HSE06 on r2SCAN geometries gives an In atom (bonded to 5 O; 3.48 Å from the defect) at an O vacancy holding one H (charge +1; as H on metal; the missing O was bonded to 2 In and 2 Zn; nearest metals Zn at 2.0 Å, Zn at 2.0 Å, In at 2.1 Å, Zn at 3.2 Å and Ga at 3.3 Å) in a-InGaZnO₄ (cooling rate 270 K/ps) (remark: such values missed their lab check, which had only other elements; a learned potential made the glass; includes a lasting rearrangement of the glass) a C_Q(¹¹⁵In) of -202 MHz.